DFT results

We ran DFT (PBE) on a neutral V<sub>Mg</sub> center in MgCd<sub>2</sub>ZnTe<sub>4</sub> (space group I-4) (cell size N<sub>atoms</sub> = 32) and found that its calculated largest energy gap near the Fermi level is 1.051 eV and its calculated HOMO-LUMO energy gap ΔE<sub>HL</sub> is 0.000 eV. When HfSnO<sub>4</sub>(100) surface (space group Cmmm) (film thickness 10.2 Å) is calculated with DFT (PBE) (remark: doubtful: it includes the strain energy of another functional's geometry), the surface energy σ is 1.0 J m-2.